{"formula": "Mo3 O12 W1", "sg": "P1", "case": "+3% equibiaxial strain in (001)", "xc": "DFT-r2SCAN", "remark": "without LO-TO splitting", "ω_max(Γ) [cm⁻¹]": 1038}